Simulation summary

Task: estimate the PET-OMat-S (machine-learned potential) result for cubic BaCuInH₆ (F-43m).
Answer: energy of formation -0.05 eV/atom

Q: What does revPBE+D3(BJ) give for CuPt-type In₀.₅Ga₀.₅As (remark: without LO-TO splitting)?
A: The top optical phonon is 255 cm-1.